F on O's site in a stack of amorphous Al2O3 between W(110) electrodes with 6.2 more O per nm², 1.8 Å from the outermost atomic plane of the electrode at interface 1, coordinated by 1 Al and 3 W, 8.8×10¹³ cm⁻² by r2SCAN (remark: one site in one model; the defect moves or rebonds away from this site; only its sign was checked against measurements) -> Δφ_bn (positive if EWF rises) 0.26 eV
reaction Mo(CH2CHCH2)Cp(CO)2* → Mo(cyclo[CCHCHCHCH])(CH2CHCH2)(CO)2* + H* on Mo(110) precovered with 2.9 CH2CHCH2 per nm², lateral cell area: 1.75 nm² by r2SCAN+rVV10//rev-vdW-DF2 (remark: the same calculation in rev-vdW-DF2 missed its lab check on clean surfaces' barriers; the layer rearranges into a higher form than its reference, and a lower one may exist; the search may have missed a lower arrangement of the layer) -> apparent activation barrier, referenced to the gas-phase reactant -1.64 eV, E_TS(covered) − E_TS(clean), both relative to the gas phase 3.01 eV